Computed values

GGA-PBEsol run on TiZrSrBaO6 (No. 216) (remark: doubtful: the cell and its end members may not have kept one structure) finished: energy of mixing from Ba2ZrTiO6 and Sr2ZrTiO6 in the Fm-3m structure = 4.022 meV/atom